Computed values

- ZnRb6S4 (P6_3mc): DD-r2SCANH with spin-orbit coupling energy by which the lowest direct gap exceeds the band gap with the DD-r2SCANH functional 0.00 eV
- TlK3F4 (R3m): DD-r2SCANH with spin-orbit coupling energy by which the lowest direct gap exceeds the band gap with the DD-r2SCANH functional 0.02 eV
- KTaO3 (potassium tantalum oxide) (Pm-3m): DD-r2SCANH with spin-orbit coupling energy by which the lowest direct gap exceeds the band gap with the DD-r2SCANH functional 0.58 eV
- ordered KBr0.5Cl2.5 (R-3m): DD-r2SCANH with spin-orbit coupling energy by which the lowest direct gap exceeds the band gap with the DD-r2SCANH functional 0.27 eV
- Ba2HfZrO6 (P4/mmm): DD-r2SCANH with spin-orbit coupling energy by which the lowest direct gap exceeds the band gap with the DD-r2SCANH functional 0.06 eV
- LaSBr (lanthanum sulfobromide) (P2_1/c): DD-r2SCANH with spin-orbit coupling energy by which the lowest direct gap exceeds the band gap with the DD-r2SCANH functional 0.05 eV
- Mg2SrSb2 (P-3m1): DD-r2SCANH with spin-orbit coupling energy by which the lowest direct gap exceeds the band gap with the DD-r2SCANH functional 0.77 eV
- rhombohedral sodium azide: DD-r2SCANH energy by which the lowest direct gap exceeds the band gap with the DD-r2SCANH functional 0.53 eV
- BeLa2O4 (Pnma): DD-r2SCANH with spin-orbit coupling energy by which the lowest direct gap exceeds the band gap with the DD-r2SCANH functional 0.00 eV
- TlSCN (thallium(I) thiocyanate) (Pbcm): DD-r2SCANH with spin-orbit coupling energy by which the lowest direct gap exceeds the band gap with the DD-r2SCANH functional 0.40 eV
- ScBa2HO3 (I4mm): DD-r2SCANH with spin-orbit coupling energy by which the lowest direct gap exceeds the band gap with the DD-r2SCANH functional 0.13 eV
- GeI2 (germanium(II) iodide) (R-3m): DD-r2SCANH with spin-orbit coupling energy by which the lowest direct gap exceeds the band gap with the DD-r2SCANH functional 0.03 eV
- LiRb2PS4 (C2/c): DD-r2SCANH with spin-orbit coupling energy by which the lowest direct gap exceeds the band gap with the DD-r2SCANH functional 0.00 eV
- HgAl2Te4 (P-42m): DD-r2SCANH with spin-orbit coupling energy by which the lowest direct gap exceeds the band gap with the DD-r2SCANH functional 0.00 eV
- pyrargyrite silver orthothioantimonite: DD-r2SCANH with spin-orbit coupling energy by which the lowest direct gap exceeds the band gap with the DD-r2SCANH functional 0.54 eV
- TlK2Cl3 (P4/mmm): DD-r2SCANH with spin-orbit coupling energy by which the lowest direct gap exceeds the band gap with the DD-r2SCANH functional 0.78 eV
- Cd2BaP2 (P-3m1): DD-r2SCANH with spin-orbit coupling energy by which the lowest direct gap exceeds the band gap with the DD-r2SCANH functional 0.06 eV
- BiLi5O5 (P-1): DD-r2SCANH with spin-orbit coupling energy by which the lowest direct gap exceeds the band gap with the DD-r2SCANH functional 0.25 eV
- K2NaBP2 (C2/m): DD-r2SCANH energy by which the lowest direct gap exceeds the band gap with the DD-r2SCANH functional 0.17 eV
- TiGa2ZnN4 (Pmn2_1): DD-r2SCANH with spin-orbit coupling energy by which the lowest direct gap exceeds the band gap with the DD-r2SCANH functional 0.27 eV
- GaInMgSe4 (I-4): DD-r2SCANH with spin-orbit coupling energy by which the lowest direct gap exceeds the band gap with the DD-r2SCANH functional 0.00 eV
- Ba2HgTeO6 (I4/m): DD-r2SCANH with spin-orbit coupling energy by which the lowest direct gap exceeds the band gap with the DD-r2SCANH functional 0.01 eV
- Cs2Te3 (Cmc2_1): DD-r2SCANH with spin-orbit coupling energy by which the lowest direct gap exceeds the band gap with the DD-r2SCANH functional 0.04 eV
- Rh4GaLiO8 (F-43m): DD-r2SCANH with spin-orbit coupling energy by which the lowest direct gap exceeds the band gap with the DD-r2SCANH functional 0.00 eV
- CdInGaS4 (R3m): DD-r2SCANH with spin-orbit coupling energy by which the lowest direct gap exceeds the band gap with the DD-r2SCANH functional 0.00 eV
- YAB (yttrium aluminum borate) (R32): DD-r2SCANH with spin-orbit coupling energy by which the lowest direct gap exceeds the band gap with the DD-r2SCANH functional 0.04 eV
- RbIBr2 (rubidium dibromoiodate) (R-3m): DD-r2SCANH with spin-orbit coupling energy by which the lowest direct gap exceeds the band gap with the DD-r2SCANH functional 0.38 eV
- Ac2O3 (P-3m1): DD-r2SCANH with spin-orbit coupling energy by which the lowest direct gap exceeds the band gap with the DD-r2SCANH functional 0.32 eV
- TaTiN3 (R3c): DD-r2SCANH with spin-orbit coupling energy by which the lowest direct gap exceeds the band gap with the DD-r2SCANH functional 0.06 eV
- InCuGeSe4 (I-4): DD-r2SCANH with spin-orbit coupling energy by which the lowest direct gap exceeds the band gap with the DD-r2SCANH functional 0.00 eV
- wollastonite-type calcium metagermanate: DD-r2SCANH with spin-orbit coupling energy by which the lowest direct gap exceeds the band gap with the DD-r2SCANH functional 0.13 eV
- rhombohedral bismuth iodide: DD-r2SCANH with spin-orbit coupling energy by which the lowest direct gap exceeds the band gap with the DD-r2SCANH functional 0.09 eV